We ran PBEsol on SrCaCo4Ga2B2 (space group C2) (remark: doubtful: the cell and its end members may not have kept one structure) and found that its mixing energy relative to SrCaCo4Ga4 and SrCaCo4B4 in the F222 structure is 107.8 meV per atom.